Simulation summary

ZrNiCd (space group P-62m); r2SCAN; magnetization M 0.00 Bohr magnetons per atom
orthorhombic Zr3SnC (space group Cmcm); r²SCAN+rVV10; magnetization M 0.00 Bohr magnetons per atom
KCa7Sn4Se16 (space group C2/m); HSEsol; magnetization M 0.00 Bohr magnetons per atom
Lu4InN3 (space group P63/mmc); r2SCAN; magnetization M 0.00 Bohr magnetons per atom
cubic Mg6TiO8 (space group Fm-3m); r²SCAN+rVV10; magnetization M 0.00 Bohr magnetons per atom
orthorhombic Y3GaO (space group Pnma); r²SCAN+rVV10; magnetization M 0.25 Bohr magnetons per atom
AgH7C5O2 (space group P21/c); r²SCAN+rVV10; magnetization M 0.00 Bohr magnetons per atom
rhombohedral YTi15S32 (space group R-3m); r²SCANh; magnetization M 0.00 Bohr magnetons per atom
La3AgSnS7 (space group P63); r2SCAN; magnetization M 0.00 Bohr magnetons per atom
MgNiIn4 (space group I4/mcm); r2SCAN; magnetization M 0.00 Bohr magnetons per atom
tetragonal CsCuO (space group I4/mmm); HSE06; magnetization M 0.00 Bohr magnetons per atom
tetragonal Mg8In (space group I4/mmm); r2SCAN; magnetization M 0.00 Bohr magnetons per atom
Hf2SnC MAX phase; r2SCAN; magnetization M 0.00 Bohr magnetons per atom
tetragonal Cu2InO4 (space group I41/a); r²SCAN+rVV10; magnetization M 0.00 Bohr magnetons per atom
tetragonal Nb4Sn3 (space group I4/mmm); r2SCAN; magnetization M 0.00 Bohr magnetons per atom
o-Fe3B; r2SCAN; magnetization M 1.79 Bohr magnetons per atom
tetragonal BaGa4 (space group I4/mmm); r²SCAN+rVV10; magnetization M 0.00 Bohr magnetons per atom
rhombohedral BiFeO3; r²SCAN+U+rVV10; magnetization M 0.00 Bohr magnetons per atom [measured: BiFeO3 (perovskite): saturation moment per atom 0.01 μB (in a saturating field, 5 K, weak ferromagnetism of canted antiferromagnet, epitaxial film, SQUID magnetometry)]
rhombohedral Ba3MoN3 (space group R-3); r2SCAN (remark: the magnetic order is undecided); magnetization M 0.04 Bohr magnetons per atom
monoclinic Ba3PtGa2 (space group C2/c); r2SCAN; magnetization M 0.00 Bohr magnetons per atom
orthorhombic Ta3C (space group Cmmm); r2SCAN; magnetization M 0.00 Bohr magnetons per atom
orthorhombic SrIr2O6 (space group Pnma); r2SCAN; magnetization M 0.00 Bohr magnetons per atom
monoclinic Sc4CN (space group P2/m); r2SCAN; magnetization M 0.00 Bohr magnetons per atom
Ag16Cu8AuP7Se32 (space group P1); r2SCAN; magnetization M 0.00 Bohr magnetons per atom
hexagonal Ti4AgGaC2 (space group P-6m2); r2SCAN (remark: the magnetic order is undecided); magnetization M 0.07 Bohr magnetons per atom
La2BiN (space group P4/nmm); r²SCAN+rVV10; magnetization M 0.00 Bohr magnetons per atom
orthorhombic BiIn2S4 (space group Imma); r²SCAN+rVV10; magnetization M 0.00 Bohr magnetons per atom
monoclinic Gd2MoO6; r²SCAN+U (remark: the magnetic order is undecided); magnetization M 0.00 Bohr magnetons per atom
monoclinic Ta11PdSi24 (space group C2); r2SCAN; magnetization M 0.00 Bohr magnetons per atom
Tc3NiP4 (space group Pm); r2SCAN; magnetization M 0.00 Bohr magnetons per atom
tetragonal SrHg2In2 (space group I4/mmm); r²SCAN+rVV10; magnetization M 0.00 Bohr magnetons per atom
orthorhombic In2O3 (space group Pnma); r2SCAN; magnetization M 0.00 Bohr magnetons per atom